{"formula": "4H-carborundum", "sg": "P63mc", "case": "In on the C site (InC), 4H phase, defect on the C h site, charge state -1, without free-carrier scattering, orientationally averaged", "xc": "HSE06 (partly with r2SCAN force constants) + T-matrix and Boltzmann transport", "remark": "the same calculation in r2SCAN missed its lab check on dopants that give free carriers; the defect's scattering is probably a little low; from a small supercell, whose images affect the defect strongly", "lattice thermal conductivity at 300 K (1e17 defects/cm³) [W/(m K)]": 465, "lattice thermal conductivity at 300 K (1e18 defects/cm³) [W/(m K)]": 430, "lattice thermal conductivity at 300 K (1e19 defects/cm³) [W/(m K)]": 320, "lattice thermal conductivity at 300 K (1e20 defects/cm³) [W/(m K)]": 144}